Computed values

Within PBE, the (100) D022 Ni₃V surface (d_slab = 3.5 Å) is found to have a surface energy of 2.58 J/m².
Within r2SCAN, a (001) slab of orthorhombic tungsten molybdenum carbide (WMoC) (P2₁2₁2, #18) (d_slab = 18.1 Å) is found to have a density of states within about 0.2 eV of the Fermi level of 0.546 states/eV per atom.
Within r²SCAN+rVV10, a neutral Hg interstitial in Mg2Hg (Pnma) (24-atom cell) is found to have a density of states within about 0.4 eV of the Fermi level of 0.306 states/eV per atom.
A neutral Al vacancy defect in rhombohedral yttrium aluminum oxide (YAlO₃) (R32, #155) (40-atom host supercell, chemical potentials taken from the elemental phases) was studied in r2SCAN, where its formation energy equals 9.92 eV.
Within PBEsol, a thin (112̄0)-oriented layer of scandium boride (ScB₂) (~8 Å thick, outermost Sc replaced by Y) (remark: doubtful) is found to have a density of states within about 0.2 eV of the Fermi level of 0.392 states/eV per atom.
Within RPBE+D3, Bi substituting for Se in Sn2S3Se (P2/m) (1 in 4) is found to have a calculated gap between filled and empty levels of 0.000 eV.
Within LDA, O substituting for N in MgGeN2 (R-3m) (1 in 14) (remark: doubtful: it includes the strain energy of another functional's geometry) is found to have a substitution energy of -1.24 eV.
Within HSE03, monoclinic GeSi₂O₆ (C2, #5) is found to have a calculated widest gap near the Fermi level of 6.198 eV and a calculated gap between filled and empty levels of 6.198 eV.
A neutral O vacancy defect (site 2 of 2) in tetragonal niobium oxide (NbO₂) (I4₁/a, #88) (supercell of 24 atoms, under niobium-rich conditions) was studied in SevenNet-0 (machine-learned potential), where its formation energy equals 1.53 eV.
tetragonal ordered CdTe₀.₅Se₀.₂₅S₀.₂₅ (P4̄2m, #111) was studied in Stillinger-Weber (force field), where its shear modulus (Hill average) equals 25.44 GPa, its Young's modulus (Hill average) equals 64.91 GPa, its highest zone-centre vibration of the computed cell equals 339.5 cm⁻¹, its energy of mixing from Cd4Se3S and Cd4Te3S in the P-43m structure equals 9.578 meV/atom, its Poisson's ratio (Hill average) equals 0.276 and its longitudinal speed of sound in a polycrystal equals 3.812 km/s.
Within PBEsol, cubic tin lead selenide (Sn₃PbSe₄) (Pm3̄m, #221) is found to have an energy of mixing from PbSe and SnSe in the Fm-3m structure of 5.523 meV/atom.
A neutral As antisite on the B site in rhombohedral Al₃BAs₄ (R3m, #160) (32-atom host supercell, chemical potentials taken from the elemental phases) was studied in PBEsol (remark: doubtful), where its formation energy equals -0.61 eV.